First-principles data

[r2SCAN on r2SCAN+rVV10 geometries] non-crystalline InGaZnO4 carrying 6.9 OH per nm² of surface, C atom (in C8H20N2OTa; bonded to 3 H and C; one of 5 alike) of the adsorbed product of the step O-Ta(NtBu)(NEt2)2* + H2O → O-Ta(NtBu)(NEt2)(OH)* + HNEt2 (earlier: Ta(NtBu)(NEt2)3 binds at O-H and loses NEt2 as HNEt2), adsorbed at a surface density of 0.86 × 10¹⁴ per cm² (remark: one small patch, and a learned potential made the glass; the surface is metastable, as it has a lower form; the product may have lower forms): ground-state q_Bader(C) = 0.09 e, q_Bader(C) with the core hole (hole charge included) = -1.06 e, adsorbate's uptake of Bader electrons in response to core ionisation (overstates the charge transfer) = 0.13, CLS_max − CLS_min for C 1s over like atoms (initial state) = 0.07 eV
[DD-r2SCAN] alpha-quartz silicon dioxide, (Zr(Si)–F(O)) defect complex, lowest-energy structure taken separately for each charge (remark: not checked against measurements): relaxation volume in charge state +1 with the Fermi level at the valence band maximum = 9.0 Å^3, relaxation volume of the defect with charge +1, electron chemical potential at the CBM = 29.7 Å^3, strain derivative of the defect formation energy, dE_f/dε, for biaxial tension in the (001) plane, q = +1, E_F at the VBM = -44 meV/%, strain derivative of the defect formation energy for uniaxial stress along [100] (tensile strain positive), charge state +1, E_F at the VBM, minimum over defect orientations = -65 meV/%, max. dE_f/dε over orientations (uniaxial stress ∥ [100], tensile ε > 0, q = +1, E_F = E_VBM) = 30 meV/%
[BEEF-vdW on rev-vdW-DF2 geometries] bare Pt(111) surface, ordered monolayer of the amine C12H27N (R-NH2 → RNH2*, R = dodecyl), Γ = 4.28 molecules nm⁻², 2/cell (remark: this kind of calculation missed its lab check; such changes were mostly too negative): coating-induced work function change = -3.35 eV
[rev-vdW-DF2] outward diffusion of O at the Rh(111) surface, the most weakly bound atom of an adsorbed layer of 14.2 O atoms/nm² (8 per cell), with the others left on the surface, from its most stable site up to 2.15 Å deep to that on the surface (remark: not checked against measurements; the saddle leads to a state with a displaced host atom): overall activation energy (no ZPE) = 1.13 eV, zero-point energy correction to the barrier = -0.08 eV, pre-exponential factor at 300 °C = 1.8e+13 s⁻¹
[DFT (r2SCAN)] 4H-silicon carbide [P63mc], (F(i)–Mg(Si)) defect complex, Si_h site, net magnetic moment 0 μB at q = -1 and 1 μB at q = -2, not the lowest-energy form but a metastable one at q = -1 (remark: a lower electronic state was found; one charge is never the lowest (negative U); from an extrapolated curve; such values missed their lab check): Franck–Condon energy E_FC in final charge state -2, from the ground-state geometry of initial charge state -1 = 5.90 eV
[transition-state theory with Eckart tunneling on r2SCAN-D4//ωB97X-D3(BJ)] gas-phase protolysis Co(EtCp)2 + HCl → Co(EtCp)Cl + EtCpH, EtCpH: 1-ethylcyclopentadiene (remark: the same calculation in ωB97M-V missed its lab check on rates; part of the path wasn't followed, so the barrier may be higher; needs a change of spin, so may be far slower): log₁₀(k_∞/cm³ molecule⁻¹ s⁻¹) at 100 °C for the quartet pathway = -24.3, log₁₀(k_∞/cm³ molecule⁻¹ s⁻¹) at 200 °C for the quartet pathway = -21.8, log₁₀(k_∞/cm³ molecule⁻¹ s⁻¹) at 300 °C for the quartet pathway = -20.2, log₁₀(k_∞/cm³ molecule⁻¹ s⁻¹) at 400 °C for the quartet pathway = -19.1
[r2SCAN ΔSCF on r2SCAN+rVV10 geometries] hydroxylated monoclinic HfO2(-111), with 2.3 terminal OH and 2.3 bridging OH per nm², surface Hf atom (bonded to 6 O, and to F of the adsorbate; 1.6 Å below the adsorbate-free surface's top heavy atom) beside intact adsorbed CF2, coverage 0.76 per nm² (remark: its lab check passed, but had no case like this; its calibration, in a metal, may not carry over; at best metastable, as a reacted form is lower; a bond of the surface opens; less sure for a transition metal in a compound): Hf 4f7/2 core ionization energy (relative to the vacuum level of the surface with no adsorbate, calibrated using one experimental peak) = 21.69 eV
[r2SCAN ΔSCF on r2SCAN+rVV10 geometries] fluorinated wurtzite ZnO(10-10), with 11.9 F per nm², surface O atom (bonded to 4 Zn; 1.6 Å below the adsorbate-free surface's top heavy atom) beside intact adsorbed EtSH, coverage 0.75 per nm² (remark: its lab check passed, but had no case like this; the surface is metastable, as it has a lower form; a bond of the surface opens): O 1s core ionization energy (relative to the vacuum level of the surface with no adsorbate, calibrated using one experimental peak) = 537.25 eV, O 1s binding energy shift relative to the substrate peak = 0.08 eV, O 1s XPS shift due to initial-state effects, measured from the substrate's own peak = -0.13 eV, final-state contribution to the O 1s core-level shift relative to the substrate peak = 0.21 eV
[CCSD(T)//ωB97X-D3(BJ)] the gas-phase dissociative ionization e⁻ + LaH(iPr)2 → La(iPr)2 + H⁺ + 2 e⁻ (remark: not checked against measurements): 0 K thermochemical threshold energy = 16.53 eV
[DFT-LDA] polar Pca2₁ phase of ZrO2 with 3.12 cat.% Sc and H on 1.56% of anion sites, stress-free, one Zr31ScO63H SQS, homogeneous ferroelectric reversal along the tetragonal-mediated path (remark: not checked against measurements): energy barrier for polarization reversal = 37.4 meV per formula unit, ΔE between final and initial polarization states, E_final − E_initial, with dopants kept on their original sites = 3.1 meV per formula unit, P_s = ΔP/2 along the c axis = 55.0 μC/cm²
[ωB97M-V//r2SCAN+rVV10] diamond(100)-(2×1), with one F on each dimer atom, etch step H(g) → H (on its neighbour C), with the surface's C-C parted (the first reaction of H• near the C-C back bond of (*C)2(*CF)CF), 1.01 nm² cell (remark: r2SCAN+rVV10 missed its lab check on barriers; a higher saddle may lie on the way; another bond may react more easily; semilocal DFT tends to lower or remove radicals' barriers): energy barrier from the adsorbed state = 1.77 eV, relative energy of the transition state, with the separated reactants as zero = 1.77 eV, reverse activation energy = 1.05 eV
[DFT (r2SCAN)] a-In–Ga–Zn–O with cation ratio In:Ga:Zn = 1:2:1, O atom (bonded to 3 In and 1 Ga; 2.51 Å from the defect) at an O vacancy with one H 2.3 Å away (charge -1; as H on metal; the missing O was bonded to 1 In, 2 Ga and 1 Zn; the metals nearest to the vacant site are Ga at 1.6 Å, In at 1.7 Å, Ga at 2.5 Å, Zn at 2.6 Å and In at 3.7 Å) (remark: not checked against measurements; a learned potential made the glass; metals trap two of the electrons, and in HSE06 such forms are almost never as stable as charge +1; without the cell's charged background, about 0.2 eV higher per unit of positive charge; with the core hole its sign may differ): initial-state chemical shift of the O 1s binding energy from its mean in the defect-free film = 0.57 eV, initial-state O 1s core-level binding energy shift relative to the same atom in the defect-free structure = -0.19 eV